DFT results

Q: What does r2SCAN+D3(BJ) give for an ordered Cd0.4Zn0.6S(010) slab [Cm, no. 8] (film thickness 7.8 Å)?
A: The surface formation energy is 0.62 J m-2.

Task: estimate the BLYP result for a Nb2MnPd(110) slab [P4/mmm, no. 123] (film thickness 4.1 Å) (remark: doubtful: it includes the strain energy of another functional's geometry).
Answer: surface formation energy 1.61 J m-2

Q: What does EAM (force field) give for a Ti2PtNiAl2(11-20) slab [P-6m2, no. 187] (film thickness 8.7 Å)?
A: The surface formation energy is 1.25 J m-2.

Q: What does PBEsol give for a Sr4RhAg2(110) slab [C2/m, no. 12] (film thickness 8.8 Å)?
A: The surface formation energy is 0.62 J m-2.

Task: estimate the MACE-MPA-0 (machine-learned potential) result for a Ti5O2(001) slab [C2/c, no. 15] (film thickness 10.7 Å).
Answer: surface formation energy 1.86 J m-2

Task: estimate the HSE12 result for the (010) surface of TlHfS2F [P21/m] (5.5 Å film) (remark: doubtful: it includes the strain energy of another functional's geometry).
Answer: surface formation energy 0.56 J m-2

Q: What does PBEsol give for an YZn3(001) slab [Pnma, no. 62] (film thickness 14.9 Å)?
A: The surface formation energy is 1.33 J m-2.

Q: What does EAM (force field) give for a TiNi2Cu(001) slab [Pmmn, no. 59] (film thickness 4.4 Å)?
A: The surface formation energy is 1.74 J m-2.

Task: estimate the PBEsol result for a CaBiO2I(100) slab [I4mm, no. 107] (film thickness 8.0 Å).
Answer: surface formation energy 0.55 J m-2

Task: estimate the MS0 result for a La2Pt2In(100) slab [P4/mbm, no. 127] (film thickness 7.8 Å) (remark: doubtful: it includes the strain energy of another functional's geometry).
Answer: surface formation energy 1.22 J m-2

Task: estimate the PBEsol+U result for the (001) surface of YCrO3 [Pnma] (7.8 Å film) (remark: not the ground state; doubtful: it includes the strain energy of another functional's geometry).
Answer: surface formation energy 1.85 J m-2

Task: estimate the HSE06 result for a K2PtH4(100) slab [P4_2/mnm, no. 136] (film thickness 11.1 Å).
Answer: surface formation energy 0.22 J m-2